DFT results

Formula	Symmetry	Case	Theory	Result
PbPuTiO6	P-31c	-	r2SCAN	Pu-projected spin moment magnitude from a calculation with spin-orbit coupling 1.87 Bohr magnetons; total spin moment M_spin with spin–orbit coupling (SOC) 1.82 μB per formula unit
MgCa4S5	Immm	(105) surface, top layer MgCa4S5, then MgCa4S5	r2SCAN	vertical relaxation of surface calcium (negative towards the centre of the slab) -0.03 Å; vertical relaxation of surface magnesium (negative towards the centre of the slab) -0.27 Å
Hf3GeO8	I-42m	(001) surface, top layer 2 O, then 2 Hf, from the bulk band edges	r2SCAN	electron affinity χ 2.9 eV
zinc-blende CdSe	F-43m	Se vacancy	r2SCAN+rVV10 with HSE06 band edges	(2+/0) defect level above the top of the valence band 1.02 eV; (2+/0) defect level below the bottom of the conduction band 0.50 eV